Calculated properties

SCAN gives In2GaAs2Sc3N8 (Pm) (remark: doubtful: it includes the strain energy of another functional's geometry) an energy of mixing from In2Ga3Sc3N8 and In2As3Sc3N8 in the Pm structure of 75.55 meV/atom.
r²SCAN gives In2Ga2AsSc3N8 (Pm) (remark: doubtful: the cell and its end members may not have kept one structure) an energy of mixing from In2Ga3Sc3N8 and In2As3Sc3N8 in the Pm structure of 52.61 meV/atom.